Simulation summary

formula  space group  functional  net magnetic moment μ [μB per atom]
CuNiO$_2$  #12  EV93  0.25